Simulation summary

Ba₂Cu(OH)₆ (barium hexahydroxocuprate(II)) (P2₁/c, No. 14), (101̄) face, outermost layer H, subsurface O; DFT (r2SCAN); tensile surface stress averaged over directions: 0.0 N/m
BaMgGe(101) slab (P4/nmm, No. 129), outermost layer Ba, subsurface Mg; DFT (r2SCAN); tensile surface stress averaged over directions: 1.1 N/m
CeSn₃(111) slab (Pm3̄m, No. 221), outermost layer CeSn₃, subsurface CeSn₃; DFT (r2SCAN); tensile surface stress averaged over directions: 0.5 N/m
GdCu2Sn2 (P4/nmm), (100) surface, ending in GdCu2Sn2 over GdCu2Sn2; DFT (r2SCAN); tensile surface stress averaged over directions: 2.1 N/m
V₃(P₂S₆)₂(101) slab (C2, No. 5), outermost layer a half-occupied layer of S, subsurface 2 P, a half-occupied layer of S and V₃S₈; r2SCAN+rVV10; tensile surface stress averaged over directions: 0.6 N/m
Ba₂YCu₅S₆(101̄) slab (C2/m, No. 12), outermost layer Cu, subsurface 2 S; DFT (r2SCAN); tensile surface stress averaged over directions: 0.1 N/m
SrCo₂As₂(101) slab (I4/mmm, No. 139), outermost layer As, subsurface Co; DFT (r2SCAN); tensile surface stress averaged over directions: 0.3 N/m
C12H12Br3N2Sb (P-1), (001) surface, ending in Br over 2 H; r2SCAN+rVV10; tensile surface stress averaged over directions: 0.1 N/m